Calculated properties

Within HSE06 hybrid DFT, Al3Ti4 (space group I4/mmm) is found to have a density of states within about 0.2 eV of the Fermi level of 0.824 states/eV per atom.
LaSiZn (space group P4/nmm) was studied in optB88-vdW, where its density of states within about 0.2 eV of the Fermi level equals 0.931 states/eV per atom.
Within GGA-PBEsol, B2 AlIr (space group Pm-3m) ([001] axis strained uniaxially by -0.75%) is found to have a density of states within about 0.2 eV of the Fermi level of 0.284 states/eV per atom, a mean Fermi velocity of 3.500 10⁵ m/s, an energy relative to the unstrained cell of 0.632 meV/atom and a uniaxial stress, positive in tension of -2.075 GPa.
ordered Mg0.5Zn0.5La2 (space group P4/mmm) was studied in BEEF-vdW, where its density of states within about 0.2 eV of the Fermi level equals 1.501 states/eV per atom.
TaVGe2Si2 (space group C2/m) was studied in AM05, where its density of states within about 0.2 eV of the Fermi level equals 0.349 states/eV per atom.
Fe4Ir (space group I4/m) ([110] axis strained uniaxially by +3%) was studied in PBEsol+SOC, where its density of states within about 0.2 eV of the Fermi level equals 0.816 states/eV per atom, its largest spin moment on one atom equals 2.592 μB and its largest orbital moment on one atom, in size equals 0.096 μB.
Mg3Rh3In (space group R-3m) was studied in r2SCAN meta-GGA, where its density of states within about 0.2 eV of the Fermi level equals 0.269 states/eV per atom.
Within r2SCAN meta-GGA, Ge2MgPdSr (space group I-4m2) (under +3% shear between [100] and [001]) is found to have a density of states within about 0.2 eV of the Fermi level of 0.309 states/eV per atom, an energy relative to the unstrained cell of 3.039 meV/atom and a shear stress of 1.541 GPa.